Simulation summary

Formula; Space group; Theory; Result; measured
monoclinic Cs₃YNp₂Se₆; C2/m; DFT-HSE06; calculated direct gap E_g^dir 1.79 eV; -
tetragonal ScRh₂Ge; I4/mmm; DFT-r2SCAN; "perceptual lightness L* 75; a* (CIELAB colour) 1; CIELAB b* 2; CIELAB chroma C* 2"; -
orthorhombic BaYb₂O₄; Pnma; DFT-r2SCAN; "Pugh's ratio B/G 1.96; compressional wave velocity 5.02 km/s; v_t 2.77 km/s; average speed of sound 3.08 km/s; θ_Debye 372 K; minimum lattice thermal conductivity 0.97 W/(m K)"; -
tetragonal Ag₃CuS₂; I4₁/a; DFT-r2SCAN; "energy above the convex hull 13 meV per atom; cohesion energy 3.22 eV atom⁻¹; density 6.49 g/cm3"; Ag3CuS2 (jalpaite, I41/amd): density = 6.93 g/cm³
cubic ScFe₄Zn; F4̄3m; DFT-r2SCAN; "σ_abs/V for a small spherical nanoparticle in water at λ = 400–700 nm 17 μm²/μm³; σ_abs/V for a small spherical nanoparticle in water at λ = 700–1350 nm 4.2 μm²/μm³"; -
hexagonal Ni₂InSi; P6₃/mmc; DFT-r2SCAN; "N_3d(E_F) of Ni in states/(eV·Ni atom) 0.25; N_5s(E_F) of In in states/(eV·In atom) 0.021; N_5p(E_F) of In in states/(eV·In atom) 0.14; N_3p(E_F) of Si in states/(eV·Si atom) 0.24"; -
monoclinic K₃CePu₂Se₆; C2/m; r2SCAN+rVV10; magnetization 0.35 T; -
orthorhombic CoIr; Pmma; DFT-r2SCAN; "principal component of the electric field gradient at the cobalt site 1.55 ×10²¹ V/m²; cobalt electric field gradient (EFG) asymmetry parameter 0.60; magnitude of the Co quadrupole coupling constant 15.7 MHz; highest Co NQR frequency 3.24 MHz"; -